At the BLYP level, the (100) surface of BaSr3Pd in I4mm (9.1 Å film) shows a work function of 0.95 eV.